Calculated properties

- Na₃SSe₃Ta in R3m: r²SCAN+rVV10 volume per atom 42.9 Å³/atom